{"formula": "an intermediate of the gas-phase ligand exchange Ta(N(CH3)2)5 + BH3 → TaH(N(CH3)2)4 + BH2N(CH3)2", "case": "singlet, with both the old and the new bonds", "xc": "PW6B95-D3(BJ)//ωB97X-D3(BJ)", "remark": "not checked against measurements", "enthalpy relative to the separated reactants at 298 K [kJ mol⁻¹]": -174.1}
{"formula": "O-modified W(110) (4.7 O nm⁻² added to the bare surface)", "case": "recoil ejection of WO from the surface, whole WO group kicked away from the surface along its normal, ligands shared with neighbours included, 10 W-W, 1 W-O and 2 O-W surface bonds, W 1.15 Å below the topmost atom, 0.85 nm² slab cell at 0 K", "xc": "r2SCAN meta-GGA", "mean W-W anchoring bond length, pre-kick [Å]": 2.91, "W–O bond length to the surface before the recoil [Å]": 2.11, "mean O-W bond length between it and the substrate before the kick [Å]": 2.04, "W–O distance inside the group before the recoil kick [Å]": 2.08, "group Bader charge q_Bader before recoil [e]": -0.52, "pre-kick Bader charge of the kicked W [e]": 0.52}